r²SCAN run on Mo substituting for Ni at the Σ5 (310)[001] symmetric tilt grain boundary in NiAl with the CsCl structure, substituting for Ni 1.2 Å from the boundary plane, one solute atom per 0.78 nm² (remark: not checked against measurements) finished: segregation energy from a substitutional site in bulk NiAl (negative if bound) = -0.41 eV